## ordered W₀.₇₅Mo₀.₂₅O₃ (I4mm, no. 107), (001) in-plane biaxial strain of +1%
PET-OMAD-S (machine-learned potential) results
strain energy: 3.705 meV per atom
mean in-plane normal stress in the tension-positive convention: 4.256 GPa

## ordered Hg₀.₅Mg₀.₅S (P3m1, no. 156), uniaxial strain ε = -1% along [0001]
BLYP results
strain energy: 0.538 meV per atom
axial stress under uniaxial loading (tensile positive): -0.635 GPa